DFT results

Formula; Space group; Theory; Result; experimental value
potassium antimonide KSb; P2₁/c; r2SCAN+D4; theoretical band gap E_g 0.95 eV; band gap 0.9 eV
pyrite-type nickel diselenide; Pa3̄; BLYP; spin contribution to the Ni magnetic moment 0.56 Bohr magnetons; -